DFT results

Within r²SCAN, triclinic Te₁₇Se₁₂ [P1, #1] is found to have an electronic band gap at the r2SCAN level without SOC of 0.68 eV. triclinic C₁₂H₁₄N₄ [P1̄, #2] was studied in r²SCAN, where its electronic band gap at the r2SCAN level without SOC equals 2.37 eV. orthorhombic Cs₄I₃Cl [Cmmm, #65] was studied in r²SCAN, where its electronic band gap at the r2SCAN level without SOC equals 4.48 eV. CaAlNbO5 [C2/c] was studied in r²SCAN, where its electronic band gap at the r2SCAN level without SOC equals 3.75 eV. cubic Cs₄BaCa₃F₁₂ [Im3̄m, #229] was studied in r²SCAN, where its electronic band gap at the r2SCAN level without SOC equals 7.41 eV. rhombohedral AgAsS₂O₈ [R3̄, #148] was studied in r²SCAN, where its electronic band gap at the r2SCAN level without SOC equals 3.83 eV. Within r²SCAN, tetragonal Li₂InGaSe₄ [I4̄, #82] is found to have an electronic band gap at the r2SCAN level without SOC of 2.43 eV. In2Po5 [C2/m] was studied in r²SCAN, where its electronic band gap at the r2SCAN level without SOC equals 0.58 eV. Within r²SCAN, tetragonal Na₂UF₈ [I4/mmm, #139] is found to have an electronic band gap at the r2SCAN level without SOC of 3.21 eV. monoclinic LiCa₂SiN₃ [P2₁/c, #14] was studied in r²SCAN, where its electronic band gap at the r2SCAN level without SOC equals 3.30 eV. Within r²SCAN, monoclinic BaYCuS₃ [P2₁/m, #11] is found to have an electronic band gap at the r2SCAN level without SOC of 0.97 eV. Within r²SCAN, tetragonal NaCd₂InO₄ [I4̄2m, #121] is found to have an electronic band gap at the r2SCAN level without SOC of 1.02 eV. triclinic Bi₂CdF₁₂ [P1̄, #2] was studied in r²SCAN, where its electronic band gap at the r2SCAN level without SOC equals 3.08 eV. Within r²SCAN, monoclinic CsCu₂AtCl₂ [P2₁/m, #11] is found to have an electronic band gap at the r2SCAN level without SOC of 2.07 eV. tetragonal Cs₂TiI₂Cl₄ [I4/mmm, #139] was studied in r²SCAN, where its electronic band gap at the r2SCAN level without SOC equals 1.48 eV. monoclinic C₃H₇NO₅ [P2₁/c, #14] was studied in r²SCAN, where its electronic band gap at the r2SCAN level without SOC equals 5.29 eV.